Computed values

Cs2CaCdSb2 in P-4m2 / PET-OMAD-S (machine-learned potential) / incompressibility: 18 GPa
IrNiSn<sub>4</sub> in R-3m / DFT (PBEsol) / incompressibility: 109 GPa